First-principles data

MVS gives MnCd2I5Cl in No. 8 (+1.5% [100] uniaxial strain) a theoretical bandgap energy of 2.59 eV. GGA-PBEsol gives Au2ZnSiS4 in Pmn21 (-3.6% biaxial strain in the (001) plane) (remark: without LO-TO splitting) a highest-frequency Γ mode without LO–TO splitting of 526 cm⁻¹.